Computed values

We ran DFT-r2SCAN on Ni3CuO6 [P-1] and found that its formation energy is -0.95 eV atom⁻¹. We ran DFT-r2SCAN on Sc5N4 [C2/m] and found that its formation energy is -1.95 eV atom⁻¹. When potassium aluminum molybdate (KAlMo2O8) [P-3m1] is calculated with r2SCAN+rVV10, the formation energy is -2.46 eV atom⁻¹. We ran DFT-PBEsol on TlTh2 [I4/mcm] and found that its formation energy is -0.10 eV atom⁻¹. We ran r2SCAN+rVV10 on AlCa2O4 [I4/mmm] and found that its formation energy is -3.03 eV atom⁻¹. When Pd7Ta [I4/mmm] is calculated with DFT-r2SCAN, the formation energy is -0.33 eV atom⁻¹. We ran DFT-r2SCAN on SnMg7Ca24O32 [Fmmm] and found that its formation energy is -3.01 eV atom⁻¹. We ran DFT-r2SCAN on Ta16Cu9O48 [Fmmm] and found that its formation energy is -2.54 eV atom⁻¹. When GaCo15B16 [Cm] is calculated with DFT-r2SCAN, the formation energy is -0.20 eV atom⁻¹. We ran DFT-HSE06 on ZnCuAgSiTe4 [I-4] and found that its formation energy is -0.31 eV atom⁻¹. When ordered K0.625Na0.375Ta0.375Nb0.625O3 [P1] is calculated with DFT-r2SCAN, the formation energy is -2.81 eV atom⁻¹. When Cu2BeGeSe4 [I-42m] is calculated with DFT-r2SCAN, the formation energy is -0.43 eV atom⁻¹. We ran DFT-HSE06 on Ga2SiS [P-4m2] and found that its formation energy is -0.29 eV atom⁻¹. We ran r2SCAN+rVV10 on Cs3SbI [C2/m] and found that its formation energy is -1.05 eV atom⁻¹. We ran DFT-r2SCAN on Co2BeSi [Fm-3m] and found that its formation energy is -0.49 eV atom⁻¹. We ran DFT-r2SCAN on Mo2CaO4 [I-4m2] and found that its formation energy is -2.20 eV atom⁻¹.